Computed values

*Al(CH3)3Br + *TiBr3 → *Al(CH3)2Br + *Ti(CH3)Br3 on Al-terminated Al3Ti(110) was studied in rev-vdW-DF2 (remark: close to its periodic image, so may depend on the cell's size; the saddle is only one stage's, and another may be higher; DFT didn't follow the whole path), where its Al-C distance in the transition state (breaking bond) equals 2.02 Å, its C-Ti distance in the transition state (forming bond) equals 3.26 Å, its magnitude of the transition state's imaginary frequency (rigid slab) equals 20 cm-1, its net Bader charge on the adsorbate in the transition state equals -1.70 e and its zero-point correction to the forward barrier equals 0.01 eV.

Within rev-vdW-DF2, the AlH(CH3)Cl* fragmentation step giving AlHCl* + CH3* on a θ-CuAl2(001) slab terminated by Al is found to have a Al-C distance in the transition state (breaking bond) of 2.71 Å, a magnitude of the transition state's imaginary frequency (rigid slab) of 83 cm-1, a net Bader charge on the adsorbate in the transition state of -0.72 e and a zero-point correction to the forward barrier of -0.01 eV.

Within rev-vdW-DF2, the reaction AlH(EtCp)* → AlH* + (EtCp)* on Al/Ni-terminated NiAl(110) is found to have a Al-C distance in the transition state (breaking bond) of 2.40 Å, a magnitude of the transition state's imaginary frequency (rigid slab) of 131 cm-1, a net Bader charge on the adsorbate in the transition state of 0.21 e and a zero-point correction to the forward barrier of -0.09 eV.

the reaction Al(CH3)2Cl2* + CoCl* → Al(CH3)Cl2* + Co(CH3)Cl* on Al/Co-terminated CoAl(110) was studied in rev-vdW-DF2 (remark: further bonds break past the saddle), where its Al-C distance in the transition state (breaking bond) equals 2.29 Å, its C-Co distance in the transition state (forming bond) equals 2.09 Å, its magnitude of the transition state's imaginary frequency (rigid slab) equals 471 cm-1, its net Bader charge on the adsorbate in the transition state equals -1.03 e and its zero-point correction to the forward barrier equals -0.04 eV.

Within rev-vdW-DF2, the reaction Al(CH3CH(CH2)CH3)2(N(CH3)2)* → Al(CH3CH(CH2)CH3)(N(CH3)2)* + CH3CH(CH2)CH3* on Al-terminated γ-TiAl(110) is found to have a Al-C distance in the transition state (breaking bond) of 2.45 Å, a magnitude of the transition state's imaginary frequency (rigid slab) of 58 cm-1, a net Bader charge on the adsorbate in the transition state of -1.03 e and a zero-point correction to the forward barrier of -0.02 eV.

the reaction Al(CH3CH(CH2)CH3)2* → Al(CH3CH(CH2)CH3)* + CH3CH(CH2)CH3* on Al/Sc-terminated Al3Sc(111) was studied in rev-vdW-DF2, where its Al-C distance in the transition state (breaking bond) equals 3.18 Å, its magnitude of the transition state's imaginary frequency (rigid slab) equals 74 cm-1 and its zero-point correction to the forward barrier equals -0.06 eV.

the reaction Al(EtCp)(CH3)2* → Al(EtCp)(CH3)* + CH3* on Al-terminated RuAl(100) was studied in rev-vdW-DF2, where its Al-C distance in the transition state (breaking bond) equals 3.56 Å, its magnitude of the transition state's imaginary frequency (rigid slab) equals 210 cm-1, its net Bader charge on the adsorbate in the transition state equals -0.53 e and its zero-point correction to the forward barrier equals 0.02 eV.

the reaction Al(EtCp)I2* → AlI2* + (EtCp)* on Al/Ir-terminated IrAl(110) was studied in rev-vdW-DF2 (remark: the barrier may be too low, as DFT didn't follow the whole path; the barrier may be far too high, as the path may not begin at the reactant's lowest pose), where its Al-C distance in the transition state (breaking bond) equals 3.05 Å, its magnitude of the transition state's imaginary frequency (rigid slab) equals 24 cm-1, its net Bader charge on the adsorbate in the transition state equals -0.24 e and its zero-point correction to the forward barrier equals -0.03 eV.

the reaction AlH(CH3)2Cl* + Rh(CO)2* → Rh(CH3)(CO)2* + AlH(CH3)Cl* on the Al/Rh-terminated RhAl(110) surface was studied in rev-vdW-DF2 (remark: the barrier may be far too high, as the path may not begin at the reactant's lowest pose), where its Al-C distance in the transition state (breaking bond) equals 2.32 Å, its C-Rh distance in the transition state (forming bond) equals 2.28 Å, its magnitude of the transition state's imaginary frequency (rigid slab) equals 309 cm-1, its net Bader charge on the adsorbate in the transition state equals -1.27 e and its zero-point correction to the forward barrier equals 0.01 eV.

the reaction Al(CH3)2Cl2* → Al(CH3)Cl2* + CH3* on Al-terminated Al3Ta(110) was studied in rev-vdW-DF2 (remark: a lower path, on which other bonds change too, may exist), where its Al-C distance in the transition state (breaking bond) equals 3.59 Å, its magnitude of the transition state's imaginary frequency (rigid slab) equals 38 cm-1, its net Bader charge on the adsorbate in the transition state equals -0.82 e and its zero-point correction to the forward barrier equals -0.01 eV.

Within rev-vdW-DF2, decomposition of adsorbed Al(CH3)F2 to adsorbed AlF2 and adsorbed CH3 on the Rh(211) surface is found to have a Al-C distance in the transition state (breaking bond) of 2.46 Å, a magnitude of the transition state's imaginary frequency (rigid slab) of 52 cm-1, a net Bader charge on the adsorbate in the transition state of 0.38 e and a zero-point correction to the forward barrier of -0.02 eV.

the reaction Al(iPr-amd)(CH3)* → Al(iPr-amd)* + CH3* on Cu(111) (iPr-amd: N,N'-diisopropylacetamidinate) was studied in rev-vdW-DF2, where its Al-C distance in the transition state (breaking bond) equals 2.93 Å, its magnitude of the transition state's imaginary frequency (rigid slab) equals 71 cm-1, its net Bader charge on the adsorbate in the transition state equals 0.70 e and its zero-point correction to the forward barrier equals -0.02 eV.

the reaction Al(CH3)2* → Al(CH3)* + CH3* on Mo(321) was studied in rev-vdW-DF2, where its Al-C distance in the transition state (breaking bond) equals 2.77 Å, its magnitude of the transition state's imaginary frequency (rigid slab) equals 94 cm-1, its net Bader charge on the adsorbate in the transition state equals 0.11 e and its zero-point correction to the forward barrier equals -0.02 eV.